Computed values

| crystal | method | remark | thermochemical onset at 0 K [eV] |
|---|---|---|---|
| gas-phase dissociative electron attachment e⁻ + HfCl3(OMe) → HfCl2(OMe) + Cl⁻ | ωB97M-V//ωB97X-D3(BJ) | not checked against measurements | 1.72 |